Simulation summary

crystal	system	method	remark	result
(111) surface of silicon with every outermost atom terminated by a single hydrogen atom	etch step (*Si)3Si(NH2) + H2O(g) → (*Si)2Si(NH2)(OH) + *SiH (H2O breaking the Si-Si back bond), 1.15 nm² slab model	transition-state theory on HSE06-D3(BJ)//r2SCAN+rVV10 with a CCSD(T) cluster correction	r2SCAN+rVV10 missed its lab check on barriers	log10(r/s⁻¹) for barrier crossing per vacant site from the gas at 1 Torr and 25 °C -30.1; log10(r/s⁻¹) for barrier crossing per vacant site from the gas at 1 Torr and 250 °C -16.5; log10(r/s⁻¹) for barrier crossing per vacant site from the gas at 1 Torr and 600 °C -9.2; log10 of the forward rate constant (s⁻¹) at 25 °C, starting from the adsorbed reactant -24.2; log10 of the forward rate constant (s⁻¹) at 250 °C, starting from the adsorbed reactant -9.3
α-cristobalite SiO2(101) with single silanols (one OH per surface Si) at 4.9 per nm²	reaction O-HfCl3* + MeOH → O-HfCl2(OMe)* + HCl (co-reactant's ligand exchange; following O-H* + HfCl4 → O-HfCl3* + HCl; the grafted Hf is bonded to one O and one OH of the surface), lateral cell area of 1.63 nm²	transition-state theory on HSE06-D3(BJ)//r2SCAN+rVV10	r2SCAN+rVV10 missed its lab check on barriers; the products lie above the transition state	log10(rate/s⁻¹) per free site from the gas at 1 Torr, 200 °C 1.6; log10(rate/s⁻¹) per free site from the gas at 1 Torr, 300 °C 1.4; log10(rate/s⁻¹) per free site from the gas at 1 Torr, 400 °C 1.4; base-10 logarithm of the rate constant (s⁻¹) at 100 °C, with the adsorbed state as the initial state -0.2; base-10 logarithm of the rate constant (s⁻¹) at 200 °C, with the adsorbed state as the initial state 2.5; base-10 logarithm of the rate constant (s⁻¹) at 300 °C, with the adsorbed state as the initial state 4.3